| Compound | Space group | System | Method | Result |
|---|---|---|---|---|
| MoNiPd(102) surface | Pmmn | spin polarization neglected | r²SCAN | surface energy 2.2 J/m2 |
| Li₄UO₅ | I4/m | - | r²SCAN | shear modulus 55 GPa; Young's modulus 137 GPa |
| MgZn5O6 | P31m | - | r²SCAN | net moment 0.0 μB/atom |
| HfTaFeCoAs2 | Pmn21 | - | r²SCAN | energy of formation -0.6 eV/atom |